DFT results

| crystal | symmetry | functional | n(589 nm) with excitonic effects |
|---|---|---|---|
| Ca5Se4Te | I4/m | HSE06+BSE | 2.581 |